Crystal & Case & Theory & Remark & Result \\
\hline
TiO$_2$ (amorphous) & reaction Ti-O + H2O → Ti-OH + H-O of one molecule with one Ti-O bond, one typical bond, r = 2.02 Å, θ(Ti–O–Ti) = 101°/138° to it, nearest neighbors of attacked Ti: 6 O, of leaving O: 3 Ti & r²SCAN+rVV10 & not checked against measurements; a learned potential made the glass; other bonds change too; the search is unsure in glasses with a metal & pre-reaction complex (PRC) formation energy from the free gas molecule and the empty glass host 0.92 eV \\
ion-pair dissociation of gaseous TeS into Te⁺ and S⁻ by electron impact & - & B2GP-PLYP-D3(BJ)//ωB97X-D3(BJ) & not checked against measurements & thermochemical onset at 0 K 10.11 eV \\